DFT results

At the r2SCAN+rVV10 level, LiSCN in Cmcm (remark: without LO-TO splitting) shows a highest Γ-point phonon frequency of 2097 cm-1.
According to HSE06 hybrid DFT, CsPb2Ta3O10 in P4/mmm (remark: without LO-TO splitting) has a highest Γ-point phonon frequency of 959 cm-1.